| Compound | Symmetry | Case | Method | Remark | Result |
|---|---|---|---|---|---|
| SnHfO₄ | #109 | (110) surface plane, 4.8 Å slab | r2SCAN meta-GGA | - | calculated band-gap energy 2.94 eV |
| TiSnTaS₆ | #156 | neutral V_{S} (site 3 of 6), relative to the pure elements, supercell of 36 atoms | DFT (PBEsol) | doubtful: it includes the strain energy of another functional's geometry | E_f 3.23 eV |
| Al3Se2S | - | sheet | DFT (PBE) | - | electron affinity χ 3.93 eV |
| tetragonal YOCl | #129 | (100) surface plane, 5.9 Å slab | DFT-LDA | - | valence band maximum below the vacuum level 6.58 eV |